Computed values

| crystal | space group | method | remark | HSE06 mean altermagnetic band splitting [eV] |
|---|---|---|---|---|
| Ca2 Li1 O6 Os1 | P2_1/c | a test of r2SCAN's magnetic order (no splitting calculated) | - | 0.000 |
| dysprosium cobaltite | Pnma | a test of r2SCAN's magnetic order (no splitting calculated) | - | 0.000 |
| Mn2FeCl6 | Pbcn | a study of an altermagnet's splitting in HSE06 (with r2SCAN+U+rVV10's k-mesh correction) | from a coarse k-mesh | 0.006 |
| LiMnO2 | I41/a | a study of an altermagnet's splitting in HSE06 (with r2SCAN+U's k-mesh correction) | - | 0.178 |
| As1 Mn2 O5 | C2/c | a study of an altermagnet's splitting in HSE06 (with r2SCAN's k-mesh correction) | - | 0.070 |
| Fe2 Ge1 O5 | I4_1/amd | a study of an altermagnet's splitting in HSE06 (with r2SCAN+U's k-mesh correction) | - | 0.094 |
| RbFe(SeO3)(SeO4) | R-3m | a test of r2SCAN+U's magnetic order (no splitting calculated) | - | 0.000 |
| Co1 Fe1 O5 P1 | C2/c | a study of an altermagnet's splitting in HSE06 (with r2SCAN's k-mesh correction) | from a coarse k-mesh | 0.094 |
| Ge1 Mg1 Ni1 O4 | Imma | a study of an altermagnet's splitting in HSE06 (with r2SCAN's k-mesh correction) | from a coarse k-mesh | 0.067 |
| Li2CoSnS4 | Pc | a test of r2SCAN's magnetic order (no splitting calculated) | - | 0.000 |
| SmMoO3 | Pnma | a study of an altermagnet's splitting in HSE06 (with r2SCAN+U's k-mesh correction) | from a coarse k-mesh | 0.018 |
| F1 Fe1 Mo1 O4 | C2/c | a study of an altermagnet's splitting in HSE06 (with PBE+U's k-mesh correction) | - | 0.037 |
| O6 Ru1 Sr2 Tc1 | Cmcm | a study of an altermagnet's splitting in HSE06 (with r2SCAN's k-mesh correction) | - | 0.015 |
| LiFeF4 | P21/c | a test of r2SCAN+U's magnetic order (no splitting calculated) | - | 0.000 |
| Sr2MgMn3Sb4 | C2 | a study of an altermagnet's splitting in HSE06 (with r2SCAN's k-mesh correction) | from a coarse k-mesh | 0.010 |
| titanium trifluoride | C2/c | a test of r2SCAN+U's magnetic order (no splitting calculated) | - | 0.000 |
| F2 Mn2 O1 | P-1 | a test of r2SCAN+U's magnetic order (no splitting calculated) | - | 0.000 |
| F6 Mn1 Ni2 | P-42_1m | a study of an altermagnet's splitting in HSE06 (with r2SCAN+U's k-mesh correction) | - | 0.057 |
| F5 Ga1 Ni2 O1 | Pca2_1 | HSE06 | from a coarse k-mesh | 0.002 |
| Cr1 O5 P1 V1 | C2/c | a study of an altermagnet's splitting in HSE06 (with r2SCAN+U's k-mesh correction) | from a coarse k-mesh | 0.064 |
| Cl6 Cu2 W1 | P2_1/c | a test of r2SCAN's magnetic order (no splitting calculated) | - | 0.000 |
| orthorhombic perovskite lanthanum chromite | - | a study of an altermagnet's splitting in HSE06 (with r2SCAN+U's k-mesh correction) | from a coarse k-mesh | 0.018 |
| Co1 F4 Li1 | I4_1md | a study of an altermagnet's splitting in HSE06 (with r2SCAN+U's k-mesh correction) | - | 0.062 |
| F5 Mn2 Tl1 | Imm2 | a study of an altermagnet's splitting in HSE06 (with r2SCAN+U's k-mesh correction) | from a coarse k-mesh | 0.030 |
| Co2 O5 Sr2 | Pm | a test of r2SCAN+U's magnetic order (no splitting calculated) | - | 0.000 |
| Mn2FeF6 | P42/mnm | a study of an altermagnet's splitting in HSE06 (with PBE+U's k-mesh correction) | - | 0.015 |
| Ag1 Cl6 Cs2 Hg1 | I4/mmm | a test of r2SCAN+rVV10's magnetic order (no splitting calculated) | - | 0.000 |
| Cu2SiO4 | I41/amd | a test of r2SCAN's magnetic order (no splitting calculated) | - | 0.000 |
| trirutile LiNiFeF6 | P4_2nm | a test of r2SCAN+U's magnetic order (no splitting calculated) | - | 0.000 |
| rubidium copper trichloride | Pnma | a test of r2SCAN's magnetic order (no splitting calculated) | - | 0.000 |
| O4 Tc1 Ti1 | I4_1md | a study of an altermagnet's splitting in HSE06 (with r2SCAN's k-mesh correction) | from a coarse k-mesh | 0.160 |
| NaV2Se2F | I4mm | a study of an altermagnet's splitting in HSE06 (with r2SCAN's k-mesh correction) | - | 0.172 |